{"compound": "monoclinic HfO2", "system": "F_i-S_O associate, lowest formation energy configuration for each q", "method": "HSE", "remark": "not checked against measurements", "change in defect formation energy at -1.5% volumetric strain under hydrostatic deformation, charge state +1, Fermi level at the VBM [meV]": 292, "change in defect formation energy at +1.5% volumetric strain under hydrostatic deformation, charge state +1, Fermi level at the VBM [meV]": -269, "change in defect formation energy at -2% biaxial strain in the (001) plane for charge state +1, with the Fermi level at the VBM [meV]": 129, "strain-induced shift in formation energy for charge state q = +1 with EF at the valence band maximum, uniaxial stress along [100], ε = -1% [meV]": 72, "strain-induced shift in formation energy for charge state q = +1 with EF at the valence band maximum, uniaxial stress along [100], ε = +1% [meV]": -66}
{"compound": "α-cristobalite SiO2(101) with 2.4 OSiMe3 and 2.4 OH per nm²", "system": "O atom (in O2S; bonded to S) of reacted SO2 (turned into CH3O2S (with CH3 from the slab, on Si)), coverage 0.61 per nm²", "method": "r2SCAN on r2SCAN+rVV10 geometries", "remark": "one of several forms of this termination; other products may be lower", "ground-state Bader charge of O [e]": -1.31, "net Bader charge of the core-ionized oxygen atom, core-hole charge included [e]": -0.73, "core-hole-induced increase in the adsorbate's Bader electron count (overestimates CT)": 0.34}